{"formula": "Ti2AlC", "sg": "P63/mmc", "case": "F trapped at a vacancy of Al", "xc": "r2SCAN", "remark": "not checked against measurements", "log₁₀ cv for 50% F trapping at 100 °C (cv in vacancies per host atom)": -24.5, "log₁₀ cv for 50% F trapping at 400 °C (cv in vacancies per host atom)": -13.8, "log₁₀ cv for 50% F trapping at 800 °C (cv in vacancies per host atom)": -8.8}
{"formula": "Nb₄N₃", "sg": "I4/mmm", "case": "V_N–F complex, the lowest of the inequivalent N sites", "xc": "r2SCAN", "remark": "not checked against measurements; the lowest interstitial has a host atom off its site, which may take a high barrier to reach", "log₁₀ cv for 50% F trapping at 100 °C (cv in vacancies per host atom)": -12.8, "log₁₀ cv for 50% F trapping at 400 °C (cv in vacancies per host atom)": -7.0, "log₁₀ cv for 50% F trapping at 800 °C (cv in vacancies per host atom)": -4.3}
{"formula": "diniobium nitride", "sg": "P-31m", "case": "V_Nb–F complex", "xc": "RPBE on rescaled r2SCAN geometries", "remark": "not checked against measurements", "log₁₀ cv for 50% F trapping at 100 °C (cv in vacancies per host atom)": -33.8, "log₁₀ cv for 50% F trapping at 400 °C (cv in vacancies per host atom)": -18.9, "log₁₀ cv for 50% F trapping at 800 °C (cv in vacancies per host atom)": -12.0}